Q: What does r2SCAN+rVV10 with HSE06 band edges give for Cu3TaS4(100) deposited on MgAl2O4(100), fit 2?
A: The band offset VBM(Cu3TaS4) − VBM(MgAl2O4) is 3.60 eV and the band offset CBM(Cu3TaS4) − CBM(MgAl2O4) is -0.821 eV.

Task: estimate the r2SCAN+rVV10 with HSE06 band edges result for Fm-3m PbSe(111) on R-3m YOF(0001).
Answer: band offset VBM(PbSe) − VBM(YOF) 3.53 eV and band offset CBM(PbSe) − CBM(YOF) -2.82 eV

Q: What does r2SCAN+rVV10 with HSE06 band edges give for InGaN2(100) [wurtzite (11-20)] deposited on Zn2SnO4(101) [spinel (111)]?
A: The band offset VBM(InGaN2) − VBM(Zn2SnO4) is 1.76 eV and the band offset CBM(InGaN2) − CBM(Zn2SnO4) is 0.537 eV.

Q: What does r2SCAN+rVV10 with HSE06 band edges give for MgB7(010) deposited on Ge(110)?
A: The band offset VBM(MgB7) − VBM(Ge) is -0.289 eV and the band offset CBM(MgB7) − CBM(Ge) is 1.19 eV.